Task: estimate the r²SCAN result for a Ge_{Si}-Hᵢ pair in beta-trisilicon tetranitride [P6₃/m] (charge -1, atom: N with 1 H at 1.01 Å and 2 Si at 1.69 Å, 1.0 Å from the defect).
Answer: ground-state partial charge on nitrogen from Bader analysis -2.04 e and change in N Bader charge relative to the perfect crystal 0.29 e

Q: What does r2SCAN on r2SCAN+rVV10 geometries give for an N atom (in C6H16HfN2; bonded to 2 C and Hf; one of 2 alike) of the adsorbed product of the step O-H* + O-Hf(NEtMe)3* → (O)2Hf(NEtMe)2* + HNEtMe (earlier: Hf(NEtMe)4 binds at O-H and loses NEtMe as HNEtMe) on silanol-terminated SiO₂ (α-cristobalite, (101) face) with 4.9 single ≡Si–OH sites per nm² (adsorption density 0.61 nm⁻²) (remark: the product may have lower forms)?
A: The Bader effective charge of nitrogen in the ground state is -1.33 e, the final-state Bader charge of N, including the core-hole charge is -1.20 e, the adsorbate Bader electron gain in the core-hole state (overstates charge transfer) is 0.16 and the peak-to-peak variation of the initial-state nitrogen 1s shift among like atoms is 0.19 eV.